DFT results

## rhombohedral TaAu3SSe3 (R3m, No. 160)
PBEsol results
incompressibility: 37 GPa

## tetragonal AlGa2As3 (I-4m2, No. 119), +1% equibiaxial strain in (001)
r²SCAN results
lowest zone-centre optic mode frequency (negative when imaginary): 78.28 cm^-1
mean κ_lat (T = 300 K): 34.75 W m⁻¹ K⁻¹
lattice thermal conductivity perpendicular to the c axis at 300 K: 38.19 W m⁻¹ K⁻¹
orientation-averaged phonon thermal conductivity at 300 K for isotopically pure material: 35.41 W m⁻¹ K⁻¹

## trigonal Al2Ga2P3Sb (P3m1, No. 156)
PET-OMAD-S (machine-learned potential) results
volume per atom: 22.1 Å^3/atom

## hcp titanium, ε_biax = +1.5% in the (10-10) plane, all other strains zero
PBEsol results
mean nearest-neighbor separation: 2.872 Å
shortest Ti–neighbor distance in the first coordination shell: 2.872 Å
maximum first-shell bond length around titanium: 2.946 Å

## tetragonal TiLaAs (P4/nmm, No. 129)
HSEsol results
DOS within ~0.2 eV of E_F: 0.584 states/eV per atom

## orthorhombic NaLaSrSSe2 (Cmcm, No. 63), lattice parameters set to SrLaAgSSe2 values
r²SCAN results
remark: without LO-TO splitting
highest phonon wavenumber at q = 0 (without LO–TO splitting): 312 cm^-1

## monoclinic Rb2H2Te (C2/c, No. 15)
r²SCAN results
remark: doubtful
hole conductivity effective mass (directional harmonic mean): 3.196 m0

## hexagonal ZnKAs (P-6m2, No. 187)
PBEsol+D3(BJ) results
formation enthalpy: -0.42 eV/atom